First-principles data

We ran PBE0-D3(BJ) on r2SCAN+rVV10 geometries on one HCl molecule in amorphous sp²-bonded BN (at one cell's lowest site, centred 2.8 Å from the nearest atom of the undisturbed glass, closest contact H to N 2.34 Å) (remark: not checked against measurements; the glass is a bond-switching model; for the intact gas, which may also react with the glass) and found that its incorporation energy E_inc (free-gas reference, negative means bound) is -0.17 eV. We ran transition-state theory on ωB97M-V//r2SCAN+rVV10 on the reaction O-[C4H12NSi]* + Hf(NEtMe)4 → O-Hf(NEtMe)3* + [C4H12NSi]NEtMe (Hf(NEtMe)4 = tetrakis(ethylmethylamido)hafnium) at a full inhibitor layer of bis(dimethylamino)dimethylsilane (bound by SiMe2(NMe2)2 + H* → SiC4H12N* + C2H7N; 2.1 per nm²), less one molecule per cell, on amorphous SiO2 with 4.1 OH/nm² (surface cell area 1.45 nm², p = 10 Pa) (remark: not checked against measurements; one patch of a glass that a learned potential made; the reference layer relaxed to a lower form; the slab has a lower form; with estimated vibrations) and found that its log10 of the first-order rate constant for reaction of the adsorbed species, in s⁻¹, at 250 °C is -3.5. We ran rev-vdW-DF2 on *AlBrCl3 → *AlCl3 + *Br on Al3Ta(110) (Al-terminated) and found that its length of the breaking Al-Br bond in the transition state is 2.93 Å, its TS imaginary mode frequency with a frozen slab (absolute value) is 38 cm-1, its net atomic Bader charges summed over the adsorbate in the transition state is -1.87 e and its ZPE difference between transition state and initial state is 0.00 eV. We ran r2SCAN + defect scattering theory on off-center C on the Ta site in tantalum silicide (Ta2Si) in I4/mcm (remark: not checked against measurements; spin-orbit coupling would change it) and found that its Tr(Δρ0)/(3c) (c → 0) is 65.3 μΩ cm per at.%, its residual resistivity increase per at.% of defects along [100], dilute limit is 74.1 μΩ cm per at.% and its c-axis residual resistivity per atomic percent in the dilute limit is 47.8 μΩ cm per at.%.